Computed values

rutile GeO2 (P42/mnm), Ag migration by the interstitial mechanism, path: the lowest for long-range travel along one line, charge +1 by GGA-PBEsol (remark: a rival form or path lies close; not checked against measurements) → lowest eigenvalue of the saddle-point elastic dipole tensor relative to the orientation-averaged ground state (positive for lattice expansion) -3.3 eV, ΔP_2 (ΔP_1 ≤ ΔP_2 ≤ ΔP_3), principal values of the saddle-point elastic dipole minus the orientation-averaged ground-state dipole, positive = expansive 1.2 eV, largest principal value of the saddle-point elastic dipole tensor relative to the orientationally averaged ground-state dipole tensor (positive for lattice expansion) 9.1 eV